Calculated properties

7 atomic planes of N-terminated cubic (rock-salt) TaN(111) sandwiched between two bcc Mo(110) electrodes, lowest layer named first, shared in-plane supercell holding 6:5:6 surface cells, peak strain 0.9%, angle between close-packed rows across the lower interface 19°, across the upper 19° by DFT (PBEsol) (remark: the same calculation in r2SCAN missed its lab check; an idealized interface) → W_adh between the lower Mo slab and TaN 3.02 J/m²
the hcp Ru(0001) / 4 atomic planes of hcp Ti(0001) / CsCl-type RuAl(110) junction, listed from the bottom up, matched at 12:10:6 surface cells, strained by up to 3.7%, each crystal's close-packed rows turned from the last one's by 27° then 21° by DFT (r2SCAN) (remark: this method missed its lab check; an idealized interface) → work of adhesion (between the lower Ru and the Ti) 5.08 J/m², W_ad of the Ti/upper RuAl interface 4.51 J/m²